Simulation summary

Within HSE03, CdSc<sub>2</sub>O (space group R3m) is found to have a density of states within about 0.2 eV of the Fermi level of 0.518 states/eV per atom and a mean Fermi velocity of 3.568 10⁵ m/s.

Within GGA-PBEsol, GaB<sub>2</sub>P<sub>2</sub>Sb (space group P3m1) (remark: doubtful: the gap is so narrow that the bands may be crossed or inverted) is found to have a calculated smallest direct gap of 0.434 eV.